Formula; Case; Method; Remark; Result
gaseous InH2(tBu); name: (tert-butyl)dihydridoindium; G0W0@ωB97X-D3(BJ)//ωB97X-D3(BJ); not checked against measurements; "binding energy of occupied level 2 counted down from the HOMO, degenerate levels counted once 10.3 eV; binding energy of occupied level 3 counted down from the HOMO, degenerate levels counted once 11.8 eV; binding energy of occupied level 4 counted down from the HOMO, degenerate levels counted once 13.2 eV; binding energy of occupied level 5 counted down from the HOMO, degenerate levels counted once 13.4 eV; binding energy of occupied level 6 counted down from the HOMO, degenerate levels counted once 13.7 eV; binding energy of occupied level 7 counted down from the HOMO, degenerate levels counted once 15.0 eV"
gaseous Al(SiMe3)Cl2; name: dichloro(trimethylsilyl)aluminium; G0W0@ωB97X-D3(BJ)//ωB97X-D3(BJ); not checked against measurements; "binding energy of occupied level 2 counted down from the HOMO, degenerate levels counted once 11.3 eV; binding energy of occupied level 3 counted down from the HOMO, degenerate levels counted once 11.6 eV; binding energy of occupied level 4 counted down from the HOMO, degenerate levels counted once 11.9 eV; binding energy of occupied level 5 counted down from the HOMO, degenerate levels counted once 12.3 eV; binding energy of occupied level 6 counted down from the HOMO, degenerate levels counted once 13.2 eV; binding energy of occupied level 7 counted down from the HOMO, degenerate levels counted once 14.0 eV"
gaseous InHMeCl; name: chlorohydrido(methyl)indium; G0W0@ωB97X-D3(BJ)//ωB97X-D3(BJ); not checked against measurements; "binding energy of occupied level 2 counted down from the HOMO, degenerate levels counted once 11.1 eV; binding energy of occupied level 3 counted down from the HOMO, degenerate levels counted once 11.2 eV; binding energy of occupied level 4 counted down from the HOMO, degenerate levels counted once 11.6 eV; binding energy of occupied level 5 counted down from the HOMO, degenerate levels counted once 14.4 eV; binding energy of occupied level 6 counted down from the HOMO, degenerate levels counted once 14.5 eV; binding energy of occupied level 7 counted down from the HOMO, degenerate levels counted once 22.3 eV"
gaseous Al(iPr)Cl2; name: dichloro(isopropyl)aluminium; G0W0@ωB97X-D3(BJ)//ωB97X-D3(BJ); not checked against measurements; "binding energy of occupied level 2 counted down from the HOMO, degenerate levels counted once 11.8 eV; binding energy of occupied level 3 counted down from the HOMO, degenerate levels counted once 12.1 eV; binding energy of occupied level 4 counted down from the HOMO, degenerate levels counted once 12.5 eV; binding energy of occupied level 5 counted down from the HOMO, degenerate levels counted once 12.5 eV; binding energy of occupied level 6 counted down from the HOMO, degenerate levels counted once 12.5 eV; binding energy of occupied level 7 counted down from the HOMO, degenerate levels counted once 13.3 eV"
gaseous Ga(allyl); name: (allyl)gallium; G0W0@ωB97X-D3(BJ)//ωB97X-D3(BJ); not checked against measurements; "binding energy of occupied level 2 counted down from the HOMO, degenerate levels counted once 9.0 eV; binding energy of occupied level 3 counted down from the HOMO, degenerate levels counted once 12.8 eV; binding energy of occupied level 4 counted down from the HOMO, degenerate levels counted once 13.3 eV; binding energy of occupied level 5 counted down from the HOMO, degenerate levels counted once 13.4 eV; binding energy of occupied level 6 counted down from the HOMO, degenerate levels counted once 14.7 eV; binding energy of occupied level 7 counted down from the HOMO, degenerate levels counted once 16.2 eV"
gaseous MgH(NEt2); name: (diethylamido)hydridomagnesium; G0W0@ωB97X-D3(BJ)//ωB97X-D3(BJ); not checked against measurements; "binding energy of occupied level 2 counted down from the HOMO, degenerate levels counted once 10.0 eV; binding energy of occupied level 3 counted down from the HOMO, degenerate levels counted once 11.1 eV; binding energy of occupied level 4 counted down from the HOMO, degenerate levels counted once 12.0 eV; binding energy of occupied level 5 counted down from the HOMO, degenerate levels counted once 12.3 eV; binding energy of occupied level 6 counted down from the HOMO, degenerate levels counted once 13.1 eV; binding energy of occupied level 7 counted down from the HOMO, degenerate levels counted once 13.3 eV"
gaseous AlMe(NMe3); name: methyl(trimethylamine)aluminium; G0W0@ωB97X-D3(BJ)//ωB97X-D3(BJ); not checked against measurements; "binding energy of occupied level 2 counted down from the HOMO, degenerate levels counted once 9.9 eV; binding energy of occupied level 3 counted down from the HOMO, degenerate levels counted once 11.9 eV; binding energy of occupied level 4 counted down from the HOMO, degenerate levels counted once 12.9 eV; binding energy of occupied level 5 counted down from the HOMO, degenerate levels counted once 13.8 eV; binding energy of occupied level 6 counted down from the HOMO, degenerate levels counted once 14.1 eV; binding energy of occupied level 7 counted down from the HOMO, degenerate levels counted once 14.9 eV"
gaseous GaH2(OH); name: dihydrido(hydroxo)gallium; G0W0@ωB97X-D3(BJ)//ωB97X-D3(BJ); not checked against measurements; "binding energy of occupied level 2 counted down from the HOMO, degenerate levels counted once 11.7 eV; binding energy of occupied level 3 counted down from the HOMO, degenerate levels counted once 12.3 eV; binding energy of occupied level 4 counted down from the HOMO, degenerate levels counted once 14.7 eV; binding energy of occupied level 5 counted down from the HOMO, degenerate levels counted once 17.0 eV; binding energy of occupied level 6 counted down from the HOMO, degenerate levels counted once 26.7 eV; binding energy of occupied level 7 counted down from the HOMO, degenerate levels counted once 30.5 eV"
gaseous Sn(CH2tBu)Cl3; name: trichloro(neopentyl)tin; G0W0@ωB97X-D3(BJ)//ωB97X-D3(BJ); not checked against measurements; "binding energy of occupied level 2 counted down from the HOMO, degenerate levels counted once 11.7 eV; binding energy of occupied level 3 counted down from the HOMO, degenerate levels counted once 12.1 eV; binding energy of occupied level 4 counted down from the HOMO, degenerate levels counted once 12.3 eV; binding energy of occupied level 5 counted down from the HOMO, degenerate levels counted once 12.7 eV; binding energy of occupied level 6 counted down from the HOMO, degenerate levels counted once 12.8 eV; binding energy of occupied level 7 counted down from the HOMO, degenerate levels counted once 13.4 eV"
gaseous SrI2; name: strontium diiodide; G0W0@ωB97X-D3(BJ)//ωB97X-D3(BJ); not checked against measurements; "binding energy of occupied level 2 counted down from the HOMO, degenerate levels counted once 9.5 eV; binding energy of occupied level 3 counted down from the HOMO, degenerate levels counted once 10.5 eV; binding energy of occupied level 4 counted down from the HOMO, degenerate levels counted once 19.8 eV"